Relaxed structures from a DFT study of the gas-phase oxidative addition Co(CH2CHCH2)(CO)2 + CH4 → CoH(CH2CHCH2)(CH3)(CO)2

They can include metastable forms and fragments. Learned potentials proposed many of the starting structures.

A free molecule (6 C, 1 Co, 9 H and 2 O atoms, singlet), relaxed in ωB97X-D3(BJ):
18
pbc="F F F"
Co 0.221 -0.546 -0.058
C -0.967 0.313 1.407
H -1.557 1.054 0.864
H -1.523 -0.315 2.109
C 0.405 0.53 1.645
H 0.899 0.004 2.467
C 1.188 1.142 0.641
H 0.777 1.957 0.043
H 2.274 1.145 0.764
C -0.831 0.496 -1.474
H -0.632 1.575 -1.375
H -1.915 0.346 -1.349
H -0.585 0.208 -2.509
C 1.504 -0.809 -1.249
O 2.329 -0.946 -2.022
C -0.905 -1.896 -0.284
O -1.651 -2.743 -0.426
H 0.97 -1.516 0.807
